Computed values

Calculations on NaTeI₄ (space group #119) with r2SCAN+rVV10 yield an absorption cross section per unit volume of a small sphere in water from 400 to 700 nm of 44 μm²/μm³ and an absorption cross section per unit volume of a small sphere in water from 700 to 1350 nm of 9.1 μm²/μm³.
With r²SCAN, we obtain for Zr₅O₂ (space group #15) an absorption cross section per unit volume of a small sphere in water from 400 to 700 nm of 14 μm²/μm³ and an absorption cross section per unit volume of a small sphere in water from 700 to 1350 nm of 5.0 μm²/μm³.
Calculations on Sc₃PdO (space group #140) with r²SCAN yield an absorption cross section per unit volume of a small sphere in water from 400 to 700 nm of 18 μm²/μm³ and an absorption cross section per unit volume of a small sphere in water from 700 to 1350 nm of 7.7 μm²/μm³.
With r²SCAN, we obtain for Co3Cu2Al8 (space group Cmmm) an absorption cross section per unit volume of a small sphere in water from 400 to 700 nm of 18 μm²/μm³ and an absorption cross section per unit volume of a small sphere in water from 700 to 1350 nm of 6.0 μm²/μm³.
Calculations on La₃AgZn₂ (space group #123) with r²SCAN yield an absorption cross section per unit volume of a small sphere in water from 400 to 700 nm of 22 μm²/μm³ and an absorption cross section per unit volume of a small sphere in water from 700 to 1350 nm of 5.2 μm²/μm³.
Calculations on LaYbSn (space group #139) with r²SCAN yield an absorption cross section per unit volume of a small sphere in water from 400 to 700 nm of 18 μm²/μm³ and an absorption cross section per unit volume of a small sphere in water from 700 to 1350 nm of 5.0 μm²/μm³.
With r²SCAN, we obtain for ScAgGe₂ (space group #123) an absorption cross section per unit volume of a small sphere in water from 400 to 700 nm of 14 μm²/μm³ and an absorption cross section per unit volume of a small sphere in water from 700 to 1350 nm of 4.3 μm²/μm³.
With r²SCAN, we obtain for MoPt (space group #51) an absorption cross section per unit volume of a small sphere in water from 400 to 700 nm of 7.7 μm²/μm³ and an absorption cross section per unit volume of a small sphere in water from 700 to 1350 nm of 3.4 μm²/μm³.
With r2SCAN+rVV10, we obtain for Sr₃Au₄Sb₂ (space group #12) an absorption cross section per unit volume of a small sphere in water from 400 to 700 nm of 18 μm²/μm³ and an absorption cross section per unit volume of a small sphere in water from 700 to 1350 nm of 6.2 μm²/μm³.
Calculations on La₂Ir₂Cu (space group #15) with r²SCAN yield an absorption cross section per unit volume of a small sphere in water from 400 to 700 nm of 13 μm²/μm³ and an absorption cross section per unit volume of a small sphere in water from 700 to 1350 nm of 4.4 μm²/μm³.
With r²SCAN, we obtain for LaMgSiH (space group #129) an absorption cross section per unit volume of a small sphere in water from 400 to 700 nm of 11 μm²/μm³ and an absorption cross section per unit volume of a small sphere in water from 700 to 1350 nm of 2.8 μm²/μm³.
With r²SCAN, we obtain for Sr2Ag3Sn (space group Pmc21) an absorption cross section per unit volume of a small sphere in water from 400 to 700 nm of 25 μm²/μm³ and an absorption cross section per unit volume of a small sphere in water from 700 to 1350 nm of 5.7 μm²/μm³.